compound; case; functional; remark; isotropic HFCC of ⁸⁹Y [MHz]; anisotropic ⁸⁹Y hyperfine parameter b (A∥ = a + 2b) [MHz]
cubic yttrium sesquioxide; pair made of substitutional N on the O site and a missing Y atom (N(O)–V(Y)), charge +1, spin 1/2, on the Y site with 6 O at a mean 2.28 Å, about C1 symmetry, nucleus: Y with 6 O at 2.16 to 2.80 Å, 3.72 Å from the atom with the most spin; HSE06; the isotropic part lacks core polarization; -0.90; -0.22